Computed values

At the r2SCAN meta-GGA level, the neutral Ta vacancy in Hf2TaMoSi2 in Pmc21 (supercell of 24 atoms) shows an average outward displacement of the defect's nearest neighbors of -0.065 Å and a maximum host-atom displacement of 0.156 Å.

According to DFT (PBEsol), Nb substituting for Bi in Ba2BiTaO6 in C2/m (1 in 4) has a total spin moment per cell of 1.999 Bohr magnetons and a maximum site-projected spin moment of 0.807 Bohr magnetons.

According to HSE06 hybrid DFT, Co on the W site in huanzalaite (MgWO4) (Co doping level: 25%) has a unit-cell edge length a of 4.648 Å, a unit cell dimension b of 5.627 Å, a c lattice constant of 4.923 Å, an average bond length at the dopant site (6 nearest neighbors) of 1.845 Å and a relative change in mean atomic volume of -1.810 %.

At the HISS+SOC level, BaZn2AlGe in I4mm shows an electronic density of states near the Fermi level (within about 0.2 eV) of 0.265 states/eV per atom.

According to MACE-MPA-0 (machine-learned potential), AuSn2Sb in R3m has a modulus of rigidity (Hill average) of 11.46 GPa, a Hill-averaged Young's modulus of 31.92 GPa, a stiffness matrix element C11 of 62.00 GPa, a stiffness matrix element C12 of 39.35 GPa, a stiffness matrix element C13 of 45.37 GPa and a stiffness matrix element C33 of 63.45 GPa.

According to DFT (PBEsol), Cs2NiCl5 in I4mm has a calculated widest gap in the density of states around E_F of 0.510 eV and a calculated HOMO-LUMO gap of 0.510 eV.

At the r2SCAN meta-GGA level, VCo4Ni in C2/m (remark: doubtful) shows an average distance from Ni to its 12 nearest neighbors of 2.483 Å and an average distance from Co to its 12 nearest neighbors of 2.496 Å.

At the optPBE-vdW level, V3W5 in P4/mmm shows an electronic density of states near the Fermi level (within about 0.4 eV) of 0.605 states/eV per atom.